Calculated properties

compound	space group	system	method	remark	distance between K and its nearest neighbor F in the +4 charge state [Å]	off-center displacement of K (charge state +4) [Å]	distance between K and its nearest neighbor F in the +1 charge state [Å]	off-center displacement of K (charge state +1) [Å]	distance between K and its nearest neighbor F in the 0 charge state [Å]	off-center displacement of K (charge state 0) [Å]
α-AlF3	#167	K(Al) defect	HSE	this charge state isn't settled	2.41	2.47	2.22	1.06	2.27	0.25